Simulation summary

| crystal | method | remark | shortest Si–Mo bond length between adsorbate and surface [angstrom] | shortest H–Mo bond length between adsorbate and surface [angstrom] | shortest Cl–Mo bond length between adsorbate and surface [angstrom] | max. Cl-Si bond length (adsorbate) [angstrom] | intramolecular Si–H bond length of the adsorbed species [angstrom] |
|---|---|---|---|---|---|---|---|
| SiH2Cl2* on Mo(110) | rev-vdW-DF2 | some starts fell apart, so it may be short-lived | 2.50 | 1.82 | 2.57 | 2.30 | 1.74 |